Simulation summary

r2SCAN meta-GGA run on tetragonal Ta [P42/mnm], H_i, another low site, H next to 4 Ta, 1.93 Å from the nearest ideal Ta site finished: Bader charge of H = -0.68 e, Bader volume of H = 4.8 Å³
r2SCAN meta-GGA run on added hydrogen atom in amorphous Ru70Ta30, in one cell, at the highest saddle of the easiest endless path, with nearby atoms Ru 1.74, Ta 2.07, Ta 2.15, Ta 2.49 Å away (remark: a learned potential made the glass) finished: Bader charge of H = -0.32 e, rough partial volume of H = 1.7 Å³, largest displacement of a host atom (one of Ru) = 0.28 Å
r2SCAN meta-GGA run on hexagonal Nb1 Si2 [P6222], H interstitial migration, at the highest saddle for diffusion in three dimensions, H next to 3 Si and 1 Nb finished: Bader charge of H = -0.68 e, Bader volume of H = 4.2 Å³
r2SCAN meta-GGA run on an O vacancy holding one H in amorphous Al-Sn-Zn oxide (Al:Sn:Zn = 1:2:4), charge 0, with H bonded to Zn at 1.67 Å, Zn at 1.70 Å, and 2.68 Å from the nearest O (remark: a learned potential made the glass) finished: Bader charge of H = -0.43 e